Computed values

TiTa₂W₃ (space group Cmm2) by PBEsol => lowest q = 0 optical phonon frequency ν_opt (minus sign if imaginary) 46.41 1/cm, electron-phonon interaction constant lambda 1.000, 300 K electron mean free path 4.430 nm
YPdCu₄ (space group R3m), on the lattice of YPdAu4 by PBEsol => lowest q = 0 optical phonon frequency ν_opt (minus sign if imaginary) -40.87 1/cm
cubic MnZrF6 (space group Fm-3m), +0.5% biaxial strain in the (001) plane by HSE06 => lowest q = 0 optical phonon frequency ν_opt (minus sign if imaginary) 37.72 1/cm
In₂Te₅ (space group C2/m), +2.25% uniaxial strain along [010], other dimensions held by r²SCAN+D3(BJ) => lowest q = 0 optical phonon frequency ν_opt (minus sign if imaginary) 10.86 1/cm